Computed values

PtFe$_2$ (I4$_1$/amd) was studied in DFT (r2SCAN), where its average Bader volume per Fe atom equals 10.8 Å³ and its average Bader volume per Pt atom equals 18.5 Å³.

Within DFT (r2SCAN), AgCrRb$_2$H$_6$ (P$\bar{3}$m1) is found to have an average Bader volume per Rb atom of 29.8 Å³, an average Bader volume per Cr atom of 10.9 Å³, an average Bader volume per Ag atom of 22.8 Å³ and an average Bader volume per H atom of 11.9 Å³.